Simulation summary

formula; symmetry; theory; remark; ΔEf [eV per atom]
AgHg2GaS4; I-42m; DFT-HSE06; -; -0.4
Co4RhNiAl6; Imm2; DFT-HSE06; doubtful; -0.7
CdHg2SeO6; P-1; mBEEF; doubtful: it includes the strain energy of another functional's geometry; -0.8
LaPdNiGe2; P4/nmm; DFT-HSE06; doubtful: it includes the strain energy of another functional's geometry; -0.9
ScAu8Ag2; C2/m; DFT-PBEsol; -; -0.3
InAlPSb; P3m1; r2SCAN+rVV10; doubtful: it includes the strain energy of another functional's geometry; -0.2
SrTa2O6; P-31m; TM; doubtful: it includes the strain energy of another functional's geometry; -3.0
HgZnSe2; I-42d; WC; -; -0.4
Sc3RhAu2; P4/mmm; r2SCAN+SOC; -; -1.0
SrIrRhO6; P312; MACE-MPA-0 (machine-learned potential); -; -1.4
SrZrAs2O8; C2/m; TM; -; -2.2
ZnInGa; C2/m; DFT-PBEsol; -; 0.0